crystal	space group	system	functional	remark	result
Mg2NiAu4	I4/mmm	neutral Ni_Au center, 28-atom simulation cell	r²SCAN	-	electronic density of states near the Fermi level (within about 0.4 eV) 0.342 states/eV per atom
K4AgCl5	I4	(100) surface, 19.1 Å film	HSE06	-	calculated E_g^dir 4.771 eV
(11-20) NaLiZnTe2 surface	P3m1	11.0 Å thick layer	LDA	-	conduction band minimum below the vacuum level 3.62 eV
(100) AgZnPO4 surface	I-4	10.2 Å thick layer	HSE06	-	calculated E_gap 3.83 eV
Zr2Si	I4/mcm	Cr_Si center, 1 of 8 replaced	r²SCAN	-	electronic density of states near the Fermi level (within about 0.4 eV) 0.770 states/eV per atom
PbGeSi3	Imm2	-	HSE06	-	calculated E_gap 0.40 eV
Pd8Al7Ga	Fd-3m	two solute atoms far from each other	r2SCAN+D3(BJ)	-	electronic density of states near the Fermi level (within about 0.4 eV) 0.319 states/eV per atom; pair interaction energy E_int (negative values indicate attraction) 0.018 eV
Lu2MoO6	I-42m	-	HSE06	-	a-axis lattice constant 4.020 Å; c-axis length 15.13 Å; density 7.360 g/cm^3; mean nearest-neighbor separation 1.967 Å; shortest interatomic distance d_min 1.752 Å
ScWF6	Fm-3m	Ta substituting for W, 1 in 4	r²SCAN	doubtful: a missing or small moment may come from starting with too little spin, or none	electronic density of states near the Fermi level (within about 0.4 eV) 0.912 states/eV per atom
(111) CaTl3 surface	Pm-3m	11.0 Å thick layer	r²SCAN	-	mean nearest-neighbor separation 3.343 Å; distance between the top and bottom atomic planes of the slab 8.557 Å; shortest interatomic distance d_min 3.324 Å
Zr4PtCu	P4/mmm	(110) surface, 7.0 Å film	r²SCAN	-	workfunction 3.75 eV
YMnC2	P63/mmc	neutral Mn vacancy, 32-atom cell	r²SCAN	-	electronic density of states near the Fermi level (within about 0.4 eV) 0.339 states/eV per atom; near-E_F spin polarization 4.49 %; net spin magnetisation per cell 19.56 Bohr magnetons; maximum site-projected spin moment 3.049 Bohr magnetons
La2RhPtP2	P3m1	-	HSE06	-	electronic density of states near the Fermi level (within about 0.4 eV) 0.287 states/eV per atom
ZrTiAs2	P63mc	Mo_Ti center, 1 of 8 replaced	r2SCAN+rVV10	-	electronic density of states near the Fermi level (within about 0.4 eV) 0.454 states/eV per atom
(110) Heusler ScPd2Sn surface	-	4.6 Å thick layer	PBEsol	-	workfunction 3.92 eV
Sr2Al3	Cmcm	-	PBEsol	-	V/N 28.2 A^3/atom